According to rev-vdW-DF2, adsorbed Co(CO)$_4$ on CoSi(100) (mixed Co/Si termination, CO precoverage 3.4 nm⁻²) (supercell area of 1.17 nm²) (remark: it may split as it lands) has a max. C-O bond length (adsorbate) of 1.27 Å.